Computed values

r²SCAN gives TiCo2Ga5 (I4/mmm) a site moments (Ti) of 0.18 μB and a site moments (Co) of 0.32 μB.

r2SCAN+rVV10 predicts that Ni<sub>2</sub>NbTeSe<sub>2</sub> (P2<sub>1</sub>/m) has a reflectance (450 nm) of 45 %, a reflectance (550 nm) of 41 %, a reflectance (633 nm) of 43 % and a reflectance (650 nm) of 44 %.

r²SCAN predicts that Sc<sub>16</sub>O<sub>15</sub> (R-3m) has an electrons per atom (filled shells, Sc 3d) of 1.7, a band centre from the Fermi level (filled shells, Sc 3d) of -3.70 eV, an electrons per atom (filled shells, O 2p) of 5.0 and a band centre from the Fermi level (filled shells, O 2p) of -7.39 eV.

r2SCAN+SOC predicts that KAsBr<sub>3</sub> (C2/m) has a valence spin splitting of 0.00 meV, a valence spin splitting coefficient α of 0.00 eV Å, a conduction spin splitting of 0.00 meV and a conduction spin splitting coefficient α of 0.00 eV Å.

r²SCAN predicts that AuPdSb (I4mm) has a quadrupole coupling size (Sb) of 143 MHz and a highest NQR line (Sb) of 42.8 MHz.

r²SCAN predicts that Ni<sub>5</sub>ScGe<sub>2</sub> (Immm) has an electrons per atom (filled shells, Ge 4p) of 3.2 and a band centre from the Fermi level (filled shells, Ge 4p) of -4.30 eV.

r2SCAN+rVV10 gives SrHgGa2Cl8 (R-3) an electron effective mass of 0.96 m_e.

r²SCAN predicts that GaNiSc<sub>4</sub> (P2<sub>1</sub>/m) has an interband ε2 (0.5 eV) of 52, an interband ε2 (0.75 eV) of 40, an interband ε2 (1 eV) of 36, an interband ε2 (1.25 eV) of 29, an interband ε2 (1.5 eV) of 24 and an interband ε2 (2 eV) of 17.